Calculated properties

Q: What does r²SCAN give for Ti₂Ni₂Sn intermetallic (P4₂/mnm, tetragonal)?
A: The volume is 14.7 Å3/atom.

Q: What does r²SCAN give for Ag₅Au₂Al intermetallic (Pbam, orthorhombic)?
A: The volume is 17.0 Å3/atom.

Task: estimate the r²SCAN result for PtCu2Au2 (Cmmm).
Answer: volume 15.0 Å3/atom

Q: What does r²SCAN+U+rVV10 give for KCdNiCl₆ (potassium cadmium nickel chloride) (C2, monoclinic)?
A: The volume is 26.6 Å3/atom.

Q: What does r²SCAN give for YPt₂Al₄ intermetallic (Pnma, orthorhombic)?
A: The volume is 17.3 Å3/atom.

Task: estimate the r²SCAN result for Ca2Ag4Zn3In (P-4m2).
Answer: volume 21.0 Å3/atom

Task: estimate the r²SCAN+rVV10 result for AgPSe3 (C2/m).
Answer: volume 23.5 Å3/atom

Task: estimate the r²SCAN result for HfZr₆Al intermetallic (P4/mmm, tetragonal).
Answer: volume 22.1 Å3/atom

Q: What does r²SCAN give for LaZnSnH (lanthanum zinc tin hydride) (P4/nmm, tetragonal)?
A: The volume is 19.4 Å3/atom.

Task: estimate the r²SCAN result for Nb₆InBi intermetallic (Pm-3, cubic).
Answer: volume 19.0 Å3/atom

Task: estimate the r²SCAN result for SSeU (Pnma, orthorhombic).
Answer: volume 22.3 Å3/atom

Task: estimate the r²SCAN+rVV10 result for YMgInSe₃ (yttrium magnesium indium selenide) (Cmcm, orthorhombic).
Answer: volume 27.2 Å3/atom

Q: What does r²SCAN+rVV10 give for Tl₃InGa₂I₆ (thallium indium gallium iodide) (C2/m, monoclinic)?
A: The volume is 39.2 Å3/atom.

Q: What does r²SCAN give for CePr₅N₆ (cerium praseodymium nitride) (C2/m, monoclinic)?
A: The volume is 17.3 Å3/atom.

Q: What does r²SCAN give for Ca3Au2In (P4/mmm)?
A: The volume is 25.1 Å3/atom.

Q: What does r²SCAN give for Ti₉Co₂Ru₁₈B₈ (titanium cobalt ruthenium boride) (P4/mbm, tetragonal)?
A: The volume is 12.3 Å3/atom.